Computed values

* In$_{4}$B$_{2}$P$_{3}$As$_{3}$ (Cm, No. 8): r²SCAN+D4 (remark: doubtful: it includes the strain energy of another functional's geometry) E$_{f}$ -0.13 eV/atom
* CdHgZn$_{2}$Se$_{4}$ (Pm, No. 6): DFT-LDA E$_{f}$ -0.50 eV/atom